First-principles data

[HSE06] GaN, complex of the nitrogen vacancy and a hydrogen interstitial, charge +1, spin 1/2, about Cs symmetry, nucleus: N with 4 Ga at 1.90 to 1.95 Å, 4.76 Å from the atom with the most spin (remark: this charge is never the stable one): net p spin on the atom (in its PAW sphere) = 0.017 electrons
[r2SCAN] Be-doped InP (F-43m, 6.25% of In sites substituted, 1.2×10²¹ cm⁻³), periodic array of neutral dopants, at the undoped r2SCAN+rVV10 lattice (remark: the same calculation in HSE06 missed its lab check): change from spin-orbit coupling in the optical effective mass (undoped host with as many holes in rigid bands) = 4 %
[ωB97M-V//ωB97X-D3(BJ)] gas-phase dissociation GaMe(OH) → GaMe + OH (remark: not checked against measurements): bond dissociation energy at 0 K = 2.83 eV
[r2SCAN+rVV10] α-AlF3 (01-12) surface with one additional AlF3 unit on it, reaction Al* + 3 F* + 2 SiH4(g) → AlH2F(g) + 2 SiH3F(g) at the added Al atom (originally bonded to 5 F), 1.92 nm² cell (remark: this method missed its lab check on which materials etch): overall reaction energy per atom removed = 4.67 eV
[CCSD(T)//PBE0-D3(BJ)] gas-phase reaction [GaH2Br]2 → 2 GaH2Br (remark: not checked against measurements): dissociation enthalpy at 298 K = 101.2 kJ/mol
[HSE06] W substituting for In, with extra H, close to the interface of amorphous Al2O3 with bixbyite-type In2O3(001), 3.7 Å into the bixbyite In2O3 from interface 1 (remark: one site in one model; the passivant doesn't stay bonded at the defect; this method missed its lab check): isotropic W-183 hyperfine coupling of the atom with the most spin (charge state +2) = -128.6 MHz
[r2SCAN+rVV10] one Ag adatom on free-standing monolayer 1H-MoS2 with two S vacancies, one per face at the closest possible separation, under 4% biaxial tensile strain, where it lands, in a periodic sheet of 79 atoms: highest filled level relative to the vacuum (on the atom's side) = -5.43 eV, lowest empty level relative to the vacuum (on the atom's side) = -4.93 eV
[r2SCAN] (41-51) twin boundary in TaN of WC structure type (remark: a lower structure may exist): radius of the largest interstitial hole, to the nearest nucleus = 2.16 Å